DFT results

Calculations on a C atom (bonded to 2 H and 2 C; one of 2 alike) of intact adsorbed Ru(EtCp)2 on bare alpha-Al$_2$O$_3$ (0001) (areal coverage of 0.73 per square nanometer) with r2SCAN on r2SCAN+rVV10 geometries yield a Bader charge of C (ground state) of 0.05 e, a Bader charge of C (with the core hole, counting its charge) of -1.09 e, an adsorbate's gain of Bader electrons with the core hole (which overstates the charge transfer) of 0.10 and a range of the initial-state C 1s shifts over the like atoms (highest less lowest) of 0.21 eV. Calculations on a surface C atom (bonded to 3 H and Si; 0.7 Å below the surface's top heavy atom; one of 6 alike) of amorphous SiO2 with 4.1 Si-CH3 per nm² with r2SCAN on r2SCAN+rVV10 geometries (remark: one small patch, and a learned potential made the glass) yield a Bader charge of C (ground state) of -0.74 e, a Bader charge of C (with the core hole, counting its charge) of -1.43 e and a range of the initial-state C 1s shifts over the like atoms (highest less lowest) of 0.34 eV. With r2SCAN on r2SCAN+rVV10 geometries, we obtain for a C atom (bonded to 3 H and N; C-N 1.44 Å; one of 4 alike) of intact adsorbed Sn(NMe2)4 on bare Ru(0001) surface (areal coverage of 0.99 per square nanometer) (remark: partly dissociated, with a bond stretched by over 18%; at best metastable, as a reacted form is lower) a Bader charge of C (ground state) of 0.37 e, a Bader charge of C (with the core hole, counting its charge) of -0.76 e, an adsorbate's gain of Bader electrons with the core hole (which overstates the charge transfer) of 0.58 and a range of the initial-state C 1s shifts over the like atoms (highest less lowest) of 0.08 eV. With r2SCAN on r2SCAN+rVV10 geometries, we obtain for a C atom (in CO; bonded to O, and to 4 W of the surface) of the adsorbed product of the step CoCp(CO)2 → Co(C5H5)(CO)* + CO* on bare W(110) surface (areal coverage of 0.88 per square nanometer) (remark: the product may have lower forms) a Bader charge of C (ground state) of 0.07 e, a Bader charge of C (with the core hole, counting its charge) of -0.54 e and an adsorbate's gain of Bader electrons with the core hole (which overstates the charge transfer) of 1.08. With r2SCAN on r2SCAN+rVV10 geometries, we obtain for a C atom (bonded to H, 2 C and Ru, and to Mo of the surface; C-C 1.42 to 1.51 Å, C-Ru 2.23 Å, C-surface Mo 2.19 Å) of intact adsorbed (benzene)(1,3-cyclohexadiene)ruthenium on bare Mo(110) (coverage 0.89 per nm²) (remark: partly dissociated, with a bond stretched by over 18%) a Bader charge of C (ground state) of -0.35 e, a Bader charge of C (with the core hole, counting its charge) of -1.23 e and an adsorbate's gain of Bader electrons with the core hole (which overstates the charge transfer) of 0.80. With r2SCAN on r2SCAN+rVV10 geometries, we obtain for a C atom (in C10H8Ru; bonded to H, 2 C and Ru; C-C 1.42 to 1.45 Å, C-Ru 2.21 Å; one of 4 alike) of reacted RuCp2 (split into C10H8Ru (on Ir) and 2 × H (on Ir)) on bare Ir(111) surface (areal coverage of 0.98 per square nanometer) (remark: other products may be lower) a Bader charge of C (ground state) of -0.09 e, a Bader charge of C (with the core hole, counting its charge) of -1.24 e and an adsorbate's gain of Bader electrons with the core hole (which overstates the charge transfer) of 0.73. With r2SCAN on r2SCAN+rVV10 geometries, we obtain for a C atom (bonded to O, and to Hf of the surface) of intact adsorbed CO on surface-hydroxylated m-HfO$_2$($\bar{1}$11) (2.3 OH_t and 2.3 OH_br per nm²) (areal coverage of 0.76 per square nanometer) a Bader charge of C (ground state) of 1.13 e. With r2SCAN on r2SCAN+rVV10 geometries, we obtain for a C atom (bonded to H and 2 C, and to Ru of the surface) of intact adsorbed hexafluoroacetylacetone (enol) on bare RuAl(110) (coverage 1.00 per nm²) a Bader charge of C (ground state) of -0.13 e, a Bader charge of C (with the core hole, counting its charge) of -1.15 e and an adsorbate's gain of Bader electrons with the core hole (which overstates the charge transfer) of 0.82. Calculations on a C atom (in C2H5; bonded to 3 H and C) of reacted C2H4 (turned into C2H5 (with H from the slab, on Si)) on H-terminated Si(110) (one H per top-layer Si atom) (areal coverage of 0.80 per square nanometer) with r2SCAN on r2SCAN+rVV10 geometries (remark: other products may be lower) yield a Bader charge of C (ground state) of 0.12 e, a Bader charge of C (with the core hole, counting its charge) of -1.10 e and an adsorbate's gain of Bader electrons with the core hole (which overstates the charge transfer) of 0.20. Calculations on a C atom (bonded to 3 H and Si; C-Si 1.86 Å; one of 5 alike) of intact adsorbed SiMe3(NHSiMe3) on clean amorphous InGaZnO$_4$ surface (areal coverage of 0.86 per square nanometer) with r2SCAN on r2SCAN+rVV10 geometries (remark: one small patch, and a learned potential made the glass; a bond of the surface opens) yield a Bader charge of C (ground state) of -0.76 e, a Bader charge of C (with the core hole, counting its charge) of -1.44 e, an adsorbate's gain of Bader electrons with the core hole (which overstates the charge transfer) of 0.11 and a range of the initial-state C 1s shifts over the like atoms (highest less lowest) of 0.23 eV. With r2SCAN on r2SCAN+rVV10 geometries, we obtain for a C atom (in C4H12HfN2; bonded to 3 H and N; one of 4 alike) of the adsorbed product of the step N-H* + N-Hf(NMe2)3* → (N)2Hf(NMe2)2* + HNMe2 (earlier: Hf(NMe2)4 binds at N-H and loses NMe2 as HNMe2) on β-Si$_3$N$_4$(0001) termination carrying 6.0 NH$_2$ + 6.0 NH per nm² (areal coverage of 0.67 per square nanometer) (remark: the product may have lower forms) a Bader charge of C (ground state) of 0.39 e, a Bader charge of C (with the core hole, counting its charge) of -0.76 e, an adsorbate's gain of Bader electrons with the core hole (which overstates the charge transfer) of 0.15 and a range of the initial-state C 1s shifts over the like atoms (highest less lowest) of 0.29 eV.